Calculated properties

## Pt2S2TeSe, 2D slab
optB88-vdW results
remark: doubtful: the cell and its end members may not have kept one structure
alloy formation energy referenced to the corresponding PtSSe and PtSTe sheets: -1.978 meV atom⁻¹